Calculated properties

Re5Ga (Cmmm) by DFT (PBEsol) -> mean atomic volume 14.5 Å³ per atom
Fe1 Pt1 Ti2 (P4/mmm, no. 123) by DFT (PBEsol) (remark: without LO-TO splitting) -> highest Γ-point phonon frequency 330 cm-1
CH4N2Se (P21212) by HSE06+D3 -> mean atomic volume 12.0 Å³ per atom
Fe5 Ga1 Ge1 Mn1 (Amm2, no. 38), under uniaxial strain of +1% in the [010] direction by HSE06 hybrid DFT (remark: doubtful) -> mean atomic volume 13.6 Å³ per atom
Fe1 O6 Pb2 Ta1 (Pmm2, no. 25) by SCAN+rVV10 (remark: not the ground state) -> net magnetization 0.50 μB/atom
As2 Cd1 Pb1 (I$\bar{4}$2d, no. 122) by optB88-vdW (remark: without LO-TO splitting) -> highest Γ-point phonon frequency 189 cm-1
Np3Te4 (I-43d) by HSE06 hybrid DFT -> max. atomic spin moment m$_s$ 3.930 μ_B
Fe1 Pd2 Rh1 (I$\bar{4}$m2, no. 119) by SevenNet-l3i5 (machine-learned potential) -> lowest q = 0 optical phonon frequency ν$_{opt}$ (minus sign if imaginary) -44.16 cm-1
C1 Ge4 Si3 (R3m, no. 160), biaxially strained by +1.5% in the (11$\bar{2}$0) plane by r2SCAN meta-GGA -> cell length c 37.51 Å, density 4.137 g/cc, average distance from each atom to its closest neighbor 2.228 Å, minimum first-shell distance around Ge 2.251 Å, maximum distance from Ge to its first-shell neighbors 2.487 Å, lattice strain Δd/d$_0$ of the (11$\bar{2}$0) planes -0.751 %
Ba1 O6 Ta4 (P4/mmm, no. 123) by SevenNet-0 (machine-learned potential) -> ΔE$_f$ -2.47 eV/atom
ZnGaAsS (R3m), -1.6% biaxial strain in the (0001) plane by DFT (PBEsol) -> mean atomic volume 20.5 Å³ per atom
Bi1 Ca1 Li1 (P4/nmm, no. 129) by DFT (PBEsol) -> computed E$_g$ (direct) 0.723 eV